First-principles data

## polar orthorhombic (Pca21) HfO2 with Ba on 6.25% of the cation sites and compensating vacancies on 3.12% of the O sites, (001) film at -2% biaxial strain, one quasi-random Hf30Ba2O62 cell, lowest unconstrained path found for polarization reversal in 32 formula units
r²SCAN+rVV10 results
remark: not checked against measurements; the path passes a structure below both polar states
switching barrier Eb: 13.3 meV per formula unit

## bare Si0.5Ge0.5(100), with buckled dimers (p(2×2)), Ti atom (in Cl3Ti; bonded to 3 Cl, and to 2 Ge and 2 Si of the surface) of reacted TiCl4 (split into Cl3Ti (on Ge and Si) and Cl (on Si)), coverage 0.82 per nm²
r²SCAN on r²SCAN+rVV10 geometries results
remark: one random arrangement of the alloy; other products may be lower
ground-state Bader charge of Ti: 1.65 e

## α-quartz SiO2 (P3_221), C_O–V_O, net spin 1 μB at charge -1 and 0 μB at charge -2
HISS results
remark: such values missed their lab check
E_rel (q = -1, from the q = -2 geometry): 1.62 eV
Huang–Rhys factor on the q = -1 potential energy surface, starting from the q = -2 structure: 30
effective phonon energy ħΩ in charge state -1, along the -1/-2 configuration coordinate: 46 meV
E_rel (q = -2, from the q = -1 geometry): 1.61 eV
Huang–Rhys factor on the q = -2 potential energy surface, starting from the q = -1 structure: 29
effective phonon energy ħΩ in charge state -2, along the -1/-2 configuration coordinate: 48 meV

## polar orthorhombic (Pca21) Hf0.25Zr0.75O2 with Mg on 6.25% of the cation sites and compensating vacancies on 3.12% of the O sites, stress-free, one quasi-random Zr23Hf7Mg2O62 cell, uniform polarization reversal through the tetragonal structure
r2SCAN meta-GGA results
remark: not checked against measurements
switching barrier Eb: 30.5 meV per formula unit
E_reversed − E_initial (dopants fixed in place): 5.0 meV per formula unit
spontaneous polarisation along c, taken as half the switched charge: 43.9 μC cm⁻²

## monoclinic HfO2 (P21/c), interstitial Ag, charge +2, spin 1/2, about Ci symmetry
PBEsol on HSE06 geometries results
N↑ − N↓ summed over all Ag atoms: 0.36 electrons
N↑ − N↓ summed over all Hf atoms: -0.01 electrons
N↑ − N↓ summed over all O atoms: 0.65 electrons

## interstitial O near the SiO2/Si0.5Ge0.5(001) interface, with the Si0.5Ge0.5 strained to Si, 0.1 Å into the Si0.5Ge0.5 from interface 1, bonded to 2 Si at charge 0, bonded to 2 Si at charge -2, Fermi level at the VBM of Si0.5Ge0.5, against O2 molecules
HSE06 hybrid DFT results
remark: one site in one model; its rebonding leaves an atom further out short of a bond; not checked against measurements
formation energy (q = -1): -0.77 eV
formation energy (q = -2): -0.34 eV

## In2O3 (Ia-3), bixbyite-type structure, in shear on (011) along [1-11], other stresses relaxed
r2SCAN meta-GGA results
In-O bond length (most elongated bond of this type) under a shear strain of 0%: 2.228 angstrom
In-O bond length (most elongated bond of this type) under a shear strain of 1.4%: 2.237 angstrom
In-O bond length (most elongated bond of this type) under a shear strain of 3.5%: 2.252 angstrom
In-O bond length (most elongated bond of this type) under a shear strain of 7%: 2.281 angstrom
In-O bond length (most elongated bond of this type) under a shear strain of 10.5%: 2.316 angstrom
In-O bond length (most elongated bond of this type) under a shear strain of 14%: 2.363 angstrom

## surface reaction Ir(cyclo[C(CH2)CHCHCHCH])_ads → Ir_ads + cyclo[C(CH2)CHCHCHCH]_ads on Ir(211)
harmonic transition-state theory on r²SCAN+rVV10//rev-vdW-DF2 results
remark: the same calculation in rev-vdW-DF2 missed its lab check on barriers; an adsorbate's ring lies on the surface, and has nearly left its metal
log₁₀ of the forward rate constant kf (s⁻¹) at 200 °C: 1.6
log₁₀ of the forward rate constant kf (s⁻¹) at 300 °C: 3.6
log₁₀ of the forward rate constant kf (s⁻¹) at 400 °C: 5.0

## zircon-type HfSiO4, Ti_Hf, charge +1, spin 1/2, about C1 symmetry, nucleus: Si with 4 O at 1.61 to 1.67 Å, 1.67 Å from the atom with the most spin
PBEsol on HSE06 geometries results
net unpaired spin inside the atomic Voronoi polyhedron: -0.005 electrons

## the aqueous cleavage of the Si-C bond of SiF3-CH2Cl (a cluster model of a low-k film, as made or after a plasma) by F⁻, 3 further explicit waters, etchant at 1 mol/L, associative path
PBE0-D3(BJ)/SMD//B3LYP-D4 results
remark: this method missed its lab check; the change with temperature is unreliable
log10 of the Eyring rate constant per bond (s⁻¹) at 80 °C and 1 M etchant: -3.9

## amorphous In-Ga-Zn oxide (In:Ga:Zn = 2:1:3), O atom (bonded to 2 In and 2 Zn; 3.67 Å from the defect) at interstitial H (charge -1; as H on metal; nearest metals Ga at 1.6 Å, In at 1.9 Å, Zn at 2.7 Å, Zn at 3.0 Å and Ga at 3.2 Å)
r2SCAN meta-GGA results
remark: not checked against measurements; a learned potential made the glass; usually not the lowest form at this charge; without the cell's charged background, about 0.2 eV higher per unit of positive charge; with the core hole its sign may differ
O 1s binding energy shift in the initial-state approximation, relative to the O mean in the pristine film: -0.17 eV
initial-state contribution to the O 1s binding energy shift, referenced to the same atom with no defect present: -0.33 eV

## amorphous In-Ga-Zn oxide (In:Ga:Zn = 5:1:6), O atom (bonded to 2 In and 2 Zn; 3.99 Å from the defect) at interstitial H (charge +1; as a hydroxyl; nearest metals Ga at 2.6 Å, In at 2.7 Å, In at 2.8 Å, In at 2.9 Å and Zn at 3.3 Å)
HSE06 on r²SCAN geometries results
remark: such values missed their lab check; a learned potential made the glass
C_Q(¹⁷O): -2.12 MHz

## AlN(10-10), with one F on each top Al and one H on each top N, after replacing 2.2 N per nm² by 3 F each, removal of one surface atom as AlF3(g), 0.93 nm² cell
RPBE//r²SCAN+rVV10 results
remark: not checked against measurements; a rebuilt layer, which a real surface needn't reach; an upper bound
E_rem, lowest value among the sites found, any ligands sourced from the surface: 1.30 eV

## Al(hfac)Cl2 adsorbed on Al/Cu-terminated θ-CuAl2(101), hfac: hexafluoroacetylacetonate
rev-vdW-DF2 results
remark: the surface itself rearranges
shortest Cl–Al bond length between adsorbate and surface: 2.54 angstrom
shortest C–Al bond length between adsorbate and surface: 2.07 angstrom
shortest O–Al bond length between adsorbate and surface: 1.94 angstrom
longest Al-Cl bond length in the adsorbate: 2.23 angstrom
longest Al-O bond length in the adsorbate: 1.83 angstrom
longest O-C bond length in the adsorbate: 1.50 angstrom

## CH3OH* → CH3O* + H*, Ru(0001), 3.1 Me-amd nm⁻² precoverage, 1.59 nm² cell, Me-amd: N,N'-dimethylacetamidinate
RPBE//rev-vdW-DF2 results
reverse activation energy relative to the separately adsorbed products: 0.94 eV
transition-state energy referenced to the vapor-phase reactant: 1.85 eV

## aqueous conversion of [Cr(C4H3O6)(H2O)3] (octahedral, quartet, ligand bound by 1 alcohol O and 2 carboxyl O, protonated at alcohol O) to [Cr(C4H4O6)(OH)(H2O)3] (octahedral, quartet, ligand bound by 1 alcohol O and 1 carboxyl O, protonated at alcohol O and carboxyl O), balanced by liquid water; ligand, in any protonation state: L-tartrate
LC-ωPBE-D3(BJ)/SMD//B3LYP-D4 with no outer waters results
remark: not checked against measurements
Gibbs energy change under standard-state conditions at 25 °C: 39.2 kJ/mol

## zinc-blende GaAs, Cu_Ga–S_As, in its lowest form at each charge
HSE06 hybrid DFT results
relaxation volume in charge state 0: -9.1 Å^3
lowest (most negative or least positive) strain derivative of the formation energy among defect orientations, (001) biaxial tension, q = 0: 31 meV/%
(dE_f/dε_∥)_max over orientations, (001) biaxial strain, tension positive, q = 0: 81 meV/%
strain derivative of the defect formation energy for uniaxial stress along [110] (tensile strain positive), charge state 0, minimum over defect orientations: 7 meV/%
strain derivative of the defect formation energy for uniaxial stress along [110] (tensile strain positive), charge state 0, maximum over defect orientations: 73 meV/%

## ML GaSe/ML Al2Se3 vdW heterostructure (Al2Se3 in the polar α-In2Se3 phase), 1×1 on 1×1 cells, the polar layer strained to fit, the polar layer's dipole towards GaSe, which lies on its fourfold side
rev-vdW-DF2 with spin-orbit coupling results
remark: not checked against measurements
conduction band offset ΔEc (GaSe minus polar layer): -0.822 eV
GaSe CB edge vs. vacuum below the polar layer: -5.758 eV

## Mo(110) (clean), band of the symmetric C-H stretch of CH3 bonded to three Mo (one mode per cell) at the reacting site after the step AlMe2(OiPr) → AlMe(OiPr)* + Me*, 1.1 nm² cell
rev-vdW-DF2 results
remark: the product may have lower forms
d_avg of the bonds involved in the stretching mode: 1.131 angstrom

## ZnInGaO4 (R3m), V on Zn's site, ordered model, charge +1, 2 unpaired electrons, no free-carrier scattering, 1e20 defects/cm³, 300 K, relaxation-time approximation
HSE06 (partly with r²SCAN force constants) + T-matrix and Boltzmann transport results
remark: the same calculation in r2SCAN missed its lab check on dopants that give free carriers; the defect's scattering is probably a little low; leaves out scattering by the defect's spin or reorientation; the real, disordered material conducts heat much less well
phonon frequency f_50 at 50% of the accumulated κph: 1.8 THz
phonon mean free path at 50% cumulative thermal conductivity: 170 nm

## amorphous oxide of Ga and Zn in the atomic ratio 2:1, O atom (bonded to 1 Ga and 2 Zn; to 1 Ga and 3 Zn without the defect; 3.05 Å from the defect) at an O vacancy holding one H (charge -1; as H on metal; the missing O was bonded to 2 Ga and 2 Zn; nearest metals Ga at 1.6 Å, Ga at 2.1 Å, Zn at 2.4 Å, Zn at 3.3 Å and Zn at 3.4 Å)
LAK on r²SCAN geometries results
remark: such values missed their lab check; a learned potential made the glass; metals trap two of the electrons; includes a lasting rearrangement of the glass
C_Q(¹⁷O): 3.75 MHz

## cubic Si (Fd-3m), interstitial hafnium atom at a pure-edge Lomer dislocation, Burgers vector 1/2⟨110⟩, line along ⟨110⟩, glide plane (001), core structure: 5/7 ring, one defect per 15.4 Å of line
r2SCAN meta-GGA results
remark: this method missed its lab check; may be much too strong, as the cell's other dislocations add to the shear; the crystal between the cell's cores is strongly sheared
defect–dislocation binding energy at EF = EV + 0.21 eV, positive for attraction: 1.47 eV
defect–dislocation binding energy at EF = EV + 0.54 eV, positive for attraction: 1.80 eV

## clean Sc2O3(111) slab with the bixbyite structure, ligand transfer O* + SOCl2 → O-SOCl* + Cl*, which hands Cl to a top Sc atom (originally bonded to 5 O), 1.67 nm² cell
r²SCAN+rVV10 results
ΔZPE of activation from the adsorbed state: -0.01 eV
zero-point contribution to the energy of the transition state above the separated reactants: 0.01 eV
ZPE contribution to the adsorption energy of the unreacted adsorbed state: 0.02 eV

## hexagonal Al1 C1 Ta2 (P6_3/mmc), Li_Al
r2SCAN meta-GGA results
local magnetic moment on Li: 0 μ_B
relaxation volume: 1.1 Å^3
d_min(Li-Ta): 2.87 angstrom
d_min(Li-Al): 3.01 angstrom

## amorphous In-Ga oxide (In:Ga = 3:1), O atom (bonded to 2 In and 1 Ga; 3.26 Å from the defect) (the lower in shift of 2 such) at two interstitial H from a split H2 (charge 0; as one H on metal and a hydroxyl; the metals nearest to either H are In at 1.9 Å, In at 2.4 Å, Ga at 2.4 Å, In at 2.5 Å and In at 2.9 Å)
r2SCAN meta-GGA results
remark: not checked against measurements; a learned potential made the glass; with the core hole its sign may differ
O 1s binding energy shift in the initial-state approximation, relative to the O mean in the pristine film: -0.07 eV
initial-state contribution to the O 1s binding energy shift, referenced to the same atom with no defect present: -0.06 eV

## reaction cyclo[CH2CH2CH2CHCHCH]* → chd* + H* on Si/Ti-terminated Ti5Si3(0001), chd: 1,3-cyclohexadiene
harmonic transition-state theory on rev-vdW-DF2 results
remark: this method missed its lab check on barriers; the program warned about an electronic state
log₁₀ of the forward rate constant kf (s⁻¹) at 200 °C: 7.8
log₁₀ of the forward rate constant kf (s⁻¹) at 300 °C: 8.6
log₁₀ of the forward rate constant kf (s⁻¹) at 400 °C: 9.2
log10 of the backward rate constant in site⁻¹ s⁻¹ at 300 °C and unit coverages: -1.5

## surface reaction CH3C(CH)NCHCH(a) → CH3CCH(a) + CHCHN(a) on NiSi(010) terminated by both Ni and Si atoms (cell with b < a < c)
r²SCAN+rVV10//rev-vdW-DF2 results
remark: the same calculation in rev-vdW-DF2 missed its lab check
activation energy (Ea) relative to the adsorbed reactant state: 1.22 eV

## Li_W in a-WSi2, mean over sites
r2SCAN meta-GGA results
remark: not checked against measurements; a learned potential made the glass; some hops don't start from their lowest state; sites were chosen for an easy hop of the host's atom
E_bind to an adjacent W vacancy (> 0 for attraction): 0.20 eV
hopping barrier to a neighbouring vacant W site: 0.59 eV
vacancy-hop activation energy relative to W self-diffusion (migration barrier difference minus binding energy): -2.20 eV

## fluorine loss from adsorbed SiF3CH3 (SiF3CH3* → SiF2CH3* + F*) on the Si/Ti-terminated C54-TiSi2(131) slab with bulk axes a < b < c
optB88-vdW//rev-vdW-DF2 results
remark: the same calculation in rev-vdW-DF2 missed its lab check; DFT didn't follow the whole path
activation energy (Ea) relative to the adsorbed reactant state: 0.32 eV
transition-state energy referenced to the vapor-phase reactant: -0.55 eV

## N-substituted ZnTe (F-43m, Te-site dopant fraction 6.25%, dopant concentration 1.1×10²¹ cm⁻³), periodic array of neutral dopants, at the undoped r2SCAN+rVV10 lattice, no spin-orbit coupling
r2SCAN meta-GGA results
remark: not checked against measurements
rms hole–impurity matrix element times supercell volume at momentum transfer 0.73 Å⁻¹, 0.23 eV from the band edge: 75 eV Å³

## α-Al2O3 (R-3c), Cl_O–F_O, charge +1, spin 1/2, about C1 symmetry, nucleus: F with 2 Al at 1.77 to 1.81 Å, part of the defect, 2.51 Å from the atom with the most spin
r²SCAN on HSE06 geometries results
remark: this charge is never the stable one
net unpaired spin inside the atomic Voronoi polyhedron: 0.146 electrons

## the aqueous cleavage of the Si-O bond of SiF3-OSn(OH)3 (a cluster model of a silicate of Sn) by HF with H3O⁺, 3 further explicit waters, etchant at 1 mol/L, its parts already together, associative path
PBE0-D3(BJ)/SMD//B3LYP-D4 results
remark: this method missed its lab check; the metal has fewer neighbors than in many solids, so may react far more easily than its film; the metal may hold too few waters; forms with a further bridge, which can be much lower, were left out
largest free energy barrier at 25 °C measured from the reactants or any preceding minimum: 30.0 kJ/mol
log10 of the per-bond transition state theory rate in s⁻¹ at 25 °C with 1 M preformed etchant complex: 7.5